| Formula | Symmetry | Functional | Result |
|---|---|---|---|
| Tm₃GaO₆ | Cmc2₁ | r²SCAN shifted to the HSE06 gap | refractive index at 589 nm (along a) 1.92; refractive index at 589 nm (along b) 1.92; refractive index at 589 nm (along c) 1.95 |
| CeMgN₂ | Pnma | r²SCAN shifted to the HSE06 gap | refractive index at 589 nm (along a) 3.70; refractive index at 589 nm (along b) 4.32; refractive index at 589 nm (along c) 4.37 |
| LiPr(CO₃)₂ | C2/c | r²SCAN shifted to the HSE06 gap | refractive index at 589 nm (at 7° from c) 1.63; refractive index at 589 nm (along b) 1.76; refractive index at 589 nm (nearly perpendicular to the bc plane) 1.79 |
| C₁₆H₁₂Cl₂N₂S₃ | C2/c | r²SCAN+rVV10 shifted to the HSE06 gap | refractive index at 589 nm (at 12° from a) 1.90; refractive index at 589 nm (along b) 1.93; refractive index at 589 nm (at 14° from c) 1.96 |
| GdHoCu₂O₄ | P3̄m1 | r²SCAN shifted to the HSE06 gap | refractive index at 589 nm (across c) 2.23; refractive index at 589 nm (along c) 2.05 |
| Y₄MnOSe₆ | P6₃mc | r²SCAN shifted to the HSE06 gap | refractive index at 589 nm (across c) 2.88; refractive index at 589 nm (along c) 2.95 |
| Pb3Ti2O7 | I4/mmm | r²SCAN shifted to the HSE06 gap | refractive index at 589 nm (across c) 2.73; refractive index at 589 nm (along c) 2.70 |
| Rb2CoAgH6 | P-3m1 | r²SCAN shifted to the HSE06 gap | refractive index at 589 nm (across c) 1.81; refractive index at 589 nm (along c) 2.16 |